Computed values

According to r2SCAN meta-GGA, In4AuIrSr2 (#6) has a theoretical band gap of 0.00 eV.